Simulation summary

Crystal; Symmetry; System; Method; Remark; Result
AlMo; #65; on the lattice of TiMo; DFT-PBE; without LO-TO splitting; top zone-centre optical mode 359 1/cm
Al4PAs2Sb; #6; -; PBE+D3; -; reciprocal of the direction-averaged inverse hole effective mass 0.365 m_e